| Compound | Space group | System | Method | Remark | Result |
|---|---|---|---|---|---|
| NiPdIn2 | P4/mmm | applied [001]–[100] shear of +4.5% | hybrid DFT (HSE06) | - | density of states within about 0.2 eV of the Fermi energy 0.319 states/eV per atom; average Fermi velocity 9.570 10⁵ m/s; energy difference ΔE with respect to the unstrained lattice 6.181 meV per atom; σ_shear 2.570 GPa |
| Ga5P2As2Sb | R3m | (10-10) biaxial strain, ε = -0.5% | DFT-PBEsol | without LO-TO splitting | maximum zone-center phonon frequency (no LO-TO splitting) 362 cm-1 |